{"formula": "TaNb₄Se₄", "sg": "I4/m", "xc": "PET-MAD-S 1.6 (machine-learned potential)", "formation energy from the elements [eV/atom]": -0.77}
{"formula": "Mg₂Pd₂Ag₃Au₉", "sg": "C2", "xc": "DFT-PBEsol", "formation energy from the elements [eV/atom]": -0.24}
{"formula": "Mn₂Ni₄Au₂N", "sg": "I4/mmm", "xc": "SevenNet-l3i5 (machine-learned potential)", "remark": "not the ground state", "formation energy from the elements [eV/atom]": -0.03}
{"formula": "Hf6FeSn2", "sg": "P-62m", "xc": "r2SCAN+rVV10", "formation energy from the elements [eV/atom]": -0.33}
{"formula": "CaCu₂GeS₄", "sg": "I-42m", "xc": "DFT (r2SCAN)", "formation energy from the elements [eV/atom]": -0.89}
{"formula": "montroydite (mercuric oxide)", "experimental value": "formation enthalpy = -21.71 kcal/mol (montroydite, red form)", "xc": "DFT (LDA)", "remark": "doubtful: it relaxed to a cell whose proportions differ from the given one's by over 8%", "formation energy from the elements [eV/atom]": -0.86}
{"formula": "In₅Sb₃S₃", "sg": "Pmm2", "xc": "PET-OMat-S (machine-learned potential)", "formation energy from the elements [eV/atom]": -0.26}
{"formula": "VMn₃Te₈", "sg": "R-3m", "case": "freestanding sheet, layer number N = 1", "xc": "r2SCAN+rVV10", "formation energy from the elements [eV/atom]": -0.33}
{"formula": "MgCo₂O₃", "sg": "Immm", "xc": "DFT (r2SCAN)", "remark": "not the ground state; doubtful", "formation energy from the elements [eV/atom]": -1.68}
{"formula": "Hf₃TiN₄Se₂", "sg": "Cm", "xc": "PET-OMat-S (machine-learned potential)", "formation energy from the elements [eV/atom]": -1.59}
{"formula": "IrCuZnGa", "sg": "I-4m2", "xc": "MACE-MPA-0 (machine-learned potential)", "formation energy from the elements [eV/atom]": -0.23}
{"formula": "In2Te", "sg": "Cmcm", "experimental value": "In2Te (phase not stated): formation enthalpy = -19.1 kcal/mol (298 K)", "xc": "DFT (r2SCAN)", "formation energy from the elements [eV/atom]": -0.26}
{"formula": "MgAgInSe3", "sg": "Cm", "xc": "DFT (r2SCAN)", "formation energy from the elements [eV/atom]": -0.83}
{"formula": "Ir₃Co₄", "sg": "R-3m", "xc": "DFT-PBEsol", "formation energy from the elements [eV/atom]": 0.09}
{"formula": "Zr₂NbSe₆", "sg": "C2/m", "xc": "HSE06+D3(BJ)", "remark": "doubtful: it includes the strain energy of another functional's geometry", "formation energy from the elements [eV/atom]": -1.26}
{"formula": "RhClI₂", "sg": "C2/m", "case": "freestanding sheet, layer number N = 1", "xc": "PET-MAD-S 1.6+D3(BJ) (machine-learned potential)", "formation energy from the elements [eV/atom]": -0.64}
{"formula": "HfAgZn", "sg": "I4mm", "xc": "hybrid DFT (HSE06)", "remark": "doubtful: it includes the strain energy of another functional's geometry", "formation energy from the elements [eV/atom]": -0.02}
{"formula": "Ag₂CdGeSe₃Te", "sg": "Cm", "xc": "PET-OMAD-S (machine-learned potential)", "formation energy from the elements [eV/atom]": -0.21}
{"formula": "perovskite erbium manganite", "xc": "DFT (r2SCAN)", "remark": "doubtful: it includes the strain energy of another functional's geometry", "formation energy from the elements [eV/atom]": -3.14}
{"formula": "Sc₂HfCu", "sg": "P4/mmm", "xc": "hybrid DFT (HSE06)", "remark": "doubtful: it includes the strain energy of another functional's geometry", "formation energy from the elements [eV/atom]": -0.09}
{"formula": "Sn₄OF₆", "sg": "P2₁2₁2₁", "xc": "DFT (r2SCAN)", "formation energy from the elements [eV/atom]": -2.23}
{"formula": "Mg₂Pd₅PtB", "sg": "I4mm", "xc": "DFT-PBEsol", "formation energy from the elements [eV/atom]": -0.62}
{"formula": "Ti₄TaMn", "sg": "C2/m", "xc": "PET-OMat-S (machine-learned potential)", "formation energy from the elements [eV/atom]": -0.10}
{"formula": "Zn₃Cd₃Sn₅GeAs₁₂", "sg": "P1", "xc": "DFT-PBEsol", "formation energy from the elements [eV/atom]": -0.10}
{"formula": "HfFe₂Al", "sg": "P4/mmm", "xc": "SevenNet-0 (machine-learned potential)", "formation energy from the elements [eV/atom]": -0.34}
{"formula": "PdRh₂Se₄", "sg": "Fd-3m", "xc": "WC", "formation energy from the elements [eV/atom]": -0.40}
{"formula": "BaPd₂Ge", "sg": "P6₃/mmc", "xc": "r2SCAN+D3(BJ)+SOC", "remark": "doubtful: it includes the strain energy of another functional's geometry", "formation energy from the elements [eV/atom]": -0.66}
{"formula": "GdFeC₂", "sg": "Amm2", "xc": "MACE-MPA-0 (machine-learned potential)", "formation energy from the elements [eV/atom]": -0.30}
{"formula": "Al₅As₂Sb₃", "sg": "Cm", "xc": "DFT (r2SCAN)", "formation energy from the elements [eV/atom]": -0.39}
{"formula": "MnNi₃Se₄", "sg": "P-43m", "xc": "MS1", "remark": "doubtful: it includes the strain energy of another functional's geometry", "formation energy from the elements [eV/atom]": -0.26}
{"formula": "Sc2Ir", "sg": "Fd-3m", "xc": "DFT-PBEsol", "formation energy from the elements [eV/atom]": -0.74}
{"formula": "In₃GaAl₂As₅P", "sg": "Cm", "xc": "hybrid DFT (HSE06)", "formation energy from the elements [eV/atom]": -0.47}